Calculated properties

[RPBE] transgranular (lattice) diffusion of B in fcc Cu (remark: the same calculation in r2SCAN missed its lab check): migration barrier of interstitial B = 0.88 eV
[r²SCAN] B diffusion along the Σ11 (113)[1-10] symmetric tilt grain boundary in bcc Mo (remark: this method missed its lab check): energy barrier for interstitial boron migration parallel to [11̄0] = 2.06 eV, energy barrier for interstitial boron migration parallel to [332̄] = 3.91 eV
[RPBE] B migration along the Σ5 (210)[001] symmetric tilt grain boundary in fcc Ir (remark: the same calculation in r2SCAN missed its lab check): energy barrier for interstitial boron migration parallel to [001] = 1.46 eV, energy barrier for interstitial boron migration parallel to [12̄0] = 1.89 eV
[GGA-PBEsol] B diffusion along the coincidence interface of Rh(111) with bcc Ta(110), matched at 6:5 surface cells, rotated by 19.5°, Ta strained by -0.4% and -2.4% (remark: the same calculation in r2SCAN missed its lab check; an idealized interface): energy barrier for interstitial boron migration parallel to [1̄01] = 1.69 eV, energy barrier for interstitial boron migration parallel to [12̄1] = 1.69 eV
[RPBE] B diffusion along the Σ9 (114)[1-10] symmetric tilt grain boundary in bcc W (remark: the same calculation in r2SCAN missed its lab check): energy barrier for interstitial boron migration parallel to [11̄0] = 2.04 eV, energy barrier for interstitial boron migration parallel to [221̄] = 4.10 eV
[r²SCAN] B diffusing along the (112̄1)[11̄00] STGB of hcp Ru (remark: this method missed its lab check): energy barrier for interstitial boron migration parallel to [11̄00] = 1.13 eV, energy barrier for interstitial boron migration parallel to [112̄6̄] = 1.32 eV